{"formula": "hexagonal Ta₂V₃N₅", "sg": "P6̄m2", "xc": "DFT-PBEsol", "average DOS within approximately ±0.2 eV of the Fermi level [states/eV per atom]": 0.113}
{"formula": "Ta2MoSe4Te2", "sg": "P3m1", "case": "+1.5% biaxial strain in the (0001) plane", "xc": "r2SCAN+rVV10", "average DOS within approximately ±0.2 eV of the Fermi level [states/eV per atom]": 0.656, "energy difference ΔE with respect to the unstrained lattice [meV per atom]": 6.448, "average in-plane stress (tensile positive) [GPa]": 2.748}
{"formula": "Pb2RuTaO6", "sg": "P4/mmm", "xc": "DFT-r2SCAN", "average DOS within approximately ±0.2 eV of the Fermi level [states/eV per atom]": 0.214, "near-EF spin polarization [%]": -94.36, "maximum local spin moment [Bohr magnetons]": 0.767}
{"formula": "tetragonal YTaPb", "sg": "P4/nmm", "case": "on the lattice of YTaGe", "xc": "r2SCAN+rVV10", "average DOS within approximately ±0.2 eV of the Fermi level [states/eV per atom]": 0.785}
{"formula": "orthorhombic YZn₂Al", "sg": "Cmcm", "xc": "TM", "average DOS within approximately ±0.2 eV of the Fermi level [states/eV per atom]": 0.314}
{"formula": "tetragonal CaZnBiSb", "sg": "I4/mmm", "case": "+1% biaxial strain in the (100) plane", "xc": "DFT-PBEsol", "average DOS within approximately ±0.2 eV of the Fermi level [states/eV per atom]": 0.208, "energy difference ΔE with respect to the unstrained lattice [meV per atom]": 0.593, "average in-plane stress (tensile positive) [GPa]": 0.482}
{"formula": "rhombohedral La₃Au₂", "sg": "R3̄c", "xc": "HISS", "average DOS within approximately ±0.2 eV of the Fermi level [states/eV per atom]": 0.985, "total-energy difference E − E_I4/mmm [meV per atom]": 56.53}
{"formula": "tetragonal Fe₂PdB₂", "sg": "P4/mbm", "xc": "DFT (LDA)", "average DOS within approximately ±0.2 eV of the Fermi level [states/eV per atom]": 0.785, "near-EF spin polarization [%]": -25.41, "modulus of rigidity (Hill average) [GPa]": 79.20, "polycrystalline Young's modulus (Hill) [GPa]": 216.6, "elastic stiffness coefficient c11 [GPa]": 372.0, "elastic stiffness coefficient c12 [GPa]": 251.9}
{"formula": "orthorhombic Mn₃AlB₄", "sg": "Pmmm", "xc": "OFR2", "average DOS within approximately ±0.2 eV of the Fermi level [states/eV per atom]": 0.351, "near-EF spin polarization [%]": 16.68, "maximum local spin moment [Bohr magnetons]": 1.788}
{"formula": "ErLuNi2Ga4", "sg": "Amm2", "xc": "DFT-HSE06", "average DOS within approximately ±0.2 eV of the Fermi level [states/eV per atom]": 0.311, "near-EF spin polarization [%]": -7.16, "maximum local spin moment [Bohr magnetons]": 3.039}
{"formula": "LaRuGe3", "sg": "I4mm", "case": "on the lattice of LaFeGe3", "xc": "DFT-r2SCAN", "average DOS within approximately ±0.2 eV of the Fermi level [states/eV per atom]": 0.347}
{"formula": "NbGe2", "sg": "I4/mmm", "case": "+0.75% biaxial strain in the (001) plane", "xc": "DFT-r2SCAN", "average DOS within approximately ±0.2 eV of the Fermi level [states/eV per atom]": 0.300, "⟨vF⟩ [10⁵ m/s]": 7.321, "energy difference ΔE with respect to the unstrained lattice [meV per atom]": 1.895, "average in-plane stress (tensile positive) [GPa]": 2.417}
{"formula": "V3Cr2", "sg": "I4/mmm", "xc": "optB88-vdW", "average DOS within approximately ±0.2 eV of the Fermi level [states/eV per atom]": 1.158}
{"formula": "Ca3MgSi6", "sg": "Pm", "xc": "DFT-PBEsol", "average DOS within approximately ±0.2 eV of the Fermi level [states/eV per atom]": 0.199}
{"formula": "rhombohedral Ti₃Ag₃Ni₂", "sg": "R3̄m", "xc": "DFT-r2SCAN", "average DOS within approximately ±0.2 eV of the Fermi level [states/eV per atom]": 1.037}
{"formula": "tetragonal BaMnSb", "sg": "P4/nmm", "xc": "DFT (LDA)", "remark": "not the ground state", "average DOS within approximately ±0.2 eV of the Fermi level [states/eV per atom]": 0.949, "near-EF spin polarization [%]": -58.59, "maximum local spin moment [Bohr magnetons]": 3.262, "magnetocrystalline anisotropy constant K (K > 0 for an easy axis) [MJ/m³]": 0.183, "atomic orbital magnetic moment (most magnetic element) [Bohr magnetons]": 0.057}